* orthorhombic perovskite zinc metagermanate, boron on the zinc site, 1 in 8: r²SCAN+rVV10 substitution energy 1.42 eV
* NbS (space group P-3m1), C substituting for S, 1 in 18: HSE06 substitution energy 1.65 eV
* monoclinic Au2Ag7 (space group C2/m): r2SCAN mean distance from Au to its 11 nearest neighbours 2.907 Å
* cubic GaInYLa (space group F-43m), (110) facet, 10.5 Å film: optB86b-vdW (remark: doubtful: it includes the strain energy of another functional's geometry) surface energy 1.07 J/m2
* monoclinic Sn2AgAs3 (space group Cc), aluminum on the tin site (site 2 of 2), 1 in 12: PET-OMat-S+D3(BJ) (machine-learned potential) substitution energy -0.49 eV
* zircon (ZrSiO4), lithium on the silicon site, 1 in 6: PBEsol+SOC net spin moment of the cell 2.999 μB, largest spin moment on one atom 0.471 μB, largest orbital moment on one atom, in size 0.005 μB
* FeRh4ZnIn2 (space group P4/mmm), Sn substituting for In (site 1 of 2), 25% Sn: HSE06 density of states within about 0.4 eV of the Fermi level 0.226 states/eV per atom, spin polarisation near the Fermi level -9.38 %, net spin moment of the cell 9.404 μB, largest spin moment on one atom 3.721 μB
* rhombohedral Ti3Cr2CN4 (space group R3m), tin on the titanium site (site 3 of 3), 1 in 12: HISS net spin moment of the cell 20.9 μB, largest spin moment on one atom 2.608 μB
* orthorhombic Bi4O4TeS (space group Cmmm): PBEsol (remark: doubtful: the gap is so narrow that the bands may be inverted) mean electron effective mass 0.15 m_e
* monoclinic Ga2PtRh3 (space group P2/m): PBEsol density of states within about 0.4 eV of the Fermi level 0.696 states/eV per atom
* orthorhombic Zn5Ni (space group Amm2): SevenNet-l3i5 (machine-learned potential) bulk modulus 102 GPa
* hexagonal Co5Mo (space group P-62m), (10-10) facet, 15.1 Å film: vdW-DF2 density of states within about 0.2 eV of the Fermi level 1.336 states/eV per atom, spin polarisation near the Fermi level -32.66 %, largest spin moment on one atom 1.393 μB